Simulation summary

| formula | symmetry | system | theory | remark | result |
|---|---|---|---|---|---|
| Co3Ag2Cu2 | R3m, rhombohedral | (11-20) slab, 6.5 Å film | r²SCAN | - | D(E) averaged from about 0.2 eV below to about 0.2 eV above EF 0.515 states/eV per atom; electron spin polarization in an energy window around EF -40.85 %; largest local magnetic moment (spin contribution) 2.115 Bohr magnetons |
| CsCl-type CaHg | Pm-3m, cubic | - | r²SCAN | - | D(E) averaged from about 0.2 eV below to about 0.2 eV above EF 0.557 states/eV per atom; average band velocity magnitude at EF 8.326 10⁵ m/s |
| WIr3Co2 | C2/m, monoclinic | - | r²SCAN | - | D(E) averaged from about 0.2 eV below to about 0.2 eV above EF 0.930 states/eV per atom; electron spin polarization in an energy window around EF -37.40 %; largest local magnetic moment (spin contribution) 1.835 Bohr magnetons |
| Co3Si | - | (100) film, about 8 Å thick | HSE12s | - | D(E) averaged from about 0.2 eV below to about 0.2 eV above EF 0.217 states/eV per atom; electron spin polarization in an energy window around EF 35.55 %; largest local magnetic moment (spin contribution) 2.215 Bohr magnetons |
| CsVS2 | C2/c, monoclinic | (100) slab, 10.2 Å film | r²SCAN | - | D(E) averaged from about 0.2 eV below to about 0.2 eV above EF 0.283 states/eV per atom; largest local magnetic moment (spin contribution) 1.090 Bohr magnetons |
| Y4ZnAl | P4/mmm | (101) surface, 10.1 Å film | DFT-LDA | - | D(E) averaged from about 0.2 eV below to about 0.2 eV above EF 1.346 states/eV per atom |
| TaMo2CN2 | P-6m2 | - | GGA-PBEsol | - | D(E) averaged from about 0.2 eV below to about 0.2 eV above EF 0.319 states/eV per atom; Hill-averaged shear modulus GH 245.9 GPa; E_Hill 604.5 GPa; elastic modulus C11 682.7 GPa; elastic modulus C12 195.8 GPa; elastic modulus C13 187.3 GPa |
| Y2Pt2Bi | P4/mbm, tetragonal | (100) slab, 7.9 Å film | HSE03+SOC | doubtful | D(E) averaged from about 0.2 eV below to about 0.2 eV above EF 0.363 states/eV per atom |
| Mo2RuCu | P4mm | (110) surface, 9.0 Å film | DFT-LDA | - | D(E) averaged from about 0.2 eV below to about 0.2 eV above EF 0.998 states/eV per atom |
| TiSi | Cmmm, orthorhombic | (100) slab, 9.0 Å film | r2SCAN+rVV10 | - | D(E) averaged from about 0.2 eV below to about 0.2 eV above EF 0.730 states/eV per atom |
| Zr3Ni4Si2 | P-62m, hexagonal | (10-10) slab, 5.4 Å film | GGA-PBEsol | - | D(E) averaged from about 0.2 eV below to about 0.2 eV above EF 1.034 states/eV per atom |
| CaAu2Si2 | - | thin film exposing the (100) face, about 11 Å thick, with Ag for the outermost Au | GGA-PBEsol | - | D(E) averaged from about 0.2 eV below to about 0.2 eV above EF 0.395 states/eV per atom |